DFT results

Calculations on interstitial Fe in C (Fd-3m) (neutral, 2 unpaired electrons) with PBEsol (partly with r2SCAN force constants) + T-matrix (remark: not checked against measurements; leaves out scattering by the defect's spin or reorientation; from a small supercell, whose images affect the defect strongly) yield a resonant frequency of phonon–defect scattering of 7.2 THz. Calculations on the reaction MoCp2H2 → MoH(C5H5)2* + H* (MoCp2H2 = bis(cyclopentadienyl)dihydridomolybdenum) on Cu2O(100) with 5.6 bridging OH per nm² (a model of copper's native oxide) (1.43 nm² cell) with rev-vdW-DF2//r2SCAN+rVV10 (remark: not checked against measurements) yield a ΔE_rxn (separated reactants → adsorbed products, surface annealed) of -0.71 eV.